Computed values

LaZnAl (Imm2); DFT-PBEsol; lowest optical phonon frequency at Γ (imaginary shown as negative): 69.61 1/cm
AlBN2 (Pmn21); DFT (r2SCAN); lowest optical phonon frequency at Γ (imaginary shown as negative): 295.1 1/cm; lattice thermal conductivity at room temperature, averaged over x, y and z: 58.72 W m-1 K-1; Tr(κL)/3 at room temperature with zero isotopic mass variance: 59.95 W m-1 K-1
CuGeP2 (I-42d); PET-OMAD-S (machine-learned potential); lowest optical phonon frequency at Γ (imaginary shown as negative): 91.60 1/cm
TaIrSi (F-43m), -0.75% equibiaxial strain in (001); DFT (r2SCAN); lowest optical phonon frequency at Γ (imaginary shown as negative): 202.2 1/cm; lattice thermal conductivity at room temperature, averaged over x, y and z: 50.10 W m-1 K-1; phonon thermal conductivity κph in the plane normal to c at room temperature: 50.60 W m-1 K-1; lattice thermal conductivity parallel to c (300 K): 49.10 W m-1 K-1; Tr(κL)/3 at room temperature with zero isotopic mass variance: 50.69 W m-1 K-1
NaInH4 (Cmcm); DFT (r2SCAN); lowest optical phonon frequency at Γ (imaginary shown as negative): 27.77 1/cm; average ε∞: 2.985; n_avg (long-wavelength limit, mean over directions): 1.728
SrRu2O6 (P-31m), strained +0.75% in shear between [1-100] and [0001]; DFT-PBEsol; lowest optical phonon frequency at Γ (imaginary shown as negative): 104.5 1/cm
Ti3Pt2Al (P4/mmm); DFT-PBEsol; lowest optical phonon frequency at Γ (imaginary shown as negative): 68.70 1/cm
AgCu5 (P4/mmm), +1.5% uniaxial strain along [110]; EAM (force field); lowest optical phonon frequency at Γ (imaginary shown as negative): 76.48 1/cm
GaAlNP (P3m1); hybrid DFT (HSE06); lowest optical phonon frequency at Γ (imaginary shown as negative): 72.55 1/cm
RbMgBi (P4/nmm); DFT-PBEsol; lowest optical phonon frequency at Γ (imaginary shown as negative): 52.03 1/cm
LiTe2S (Cm); DFT-PBEsol; lowest optical phonon frequency at Γ (imaginary shown as negative): 45.16 1/cm
magnesium thioaluminate (R-3m); HSE06+D3(BJ); lowest optical phonon frequency at Γ (imaginary shown as negative): 60.33 1/cm
SrMn2Bi2 (I4/mmm), P = 0.5 GPa; DFT-PBEsol; lowest optical phonon frequency at Γ (imaginary shown as negative): 44.03 1/cm
YZn3Al4 (P4/mmm); PET-MAD-S 1.6 (machine-learned potential); lowest optical phonon frequency at Γ (imaginary shown as negative): 69.77 1/cm
SrZnF5 (C2/c); DFT-PBEsol; lowest optical phonon frequency at Γ (imaginary shown as negative): 29.68 1/cm
In2Ga2PAs3 (R3m), P = 1 GPa; DFT-PBEsol; lowest optical phonon frequency at Γ (imaginary shown as negative): 36.74 1/cm
NaGaSe2 (I-42d); DFT (r2SCAN); lowest optical phonon frequency at Γ (imaginary shown as negative): 57.69 1/cm
InGaAsSb (Pmn21); DFT (r2SCAN); lowest optical phonon frequency at Γ (imaginary shown as negative): 37.94 1/cm; lattice thermal conductivity at room temperature, averaged over x, y and z: 10.03 W m-1 K-1; Tr(κL)/3 at room temperature with zero isotopic mass variance: 10.10 W m-1 K-1
beta-BaZrP2O8; hybrid DFT (HSE06); lowest optical phonon frequency at Γ (imaginary shown as negative): -38.73 1/cm
RbIrSe2 (R-3m), lattice fixed to that of KIrSe2; DFT-PBEsol; lowest optical phonon frequency at Γ (imaginary shown as negative): 85.59 1/cm
Ti5C2N3 (P-6m2); PET-OMat-S (machine-learned potential); lowest optical phonon frequency at Γ (imaginary shown as negative): 65.59 1/cm
In4Al2NSbAs4 (Pm), +1.5% axial strain along [100] at fixed cross-section; PET-MAD-S 1.6 (machine-learned potential); lowest optical phonon frequency at Γ (imaginary shown as negative): 34.75 1/cm
PdMn3B2 (Fmm2); MACE-MPA-0 (machine-learned potential); lowest optical phonon frequency at Γ (imaginary shown as negative): -162.3 1/cm
Mg3BN3 (P4/mmm); PET-MAD-S 1.6 (machine-learned potential); lowest optical phonon frequency at Γ (imaginary shown as negative): 157.4 1/cm; lattice thermal conductivity at room temperature, averaged over x, y and z: 16.88 W m-1 K-1; phonon thermal conductivity κph in the plane normal to c at room temperature: 19.40 W m-1 K-1; lattice thermal conductivity parallel to c (300 K): 11.84 W m-1 K-1; Tr(κL)/3 at room temperature with zero isotopic mass variance: 17.56 W m-1 K-1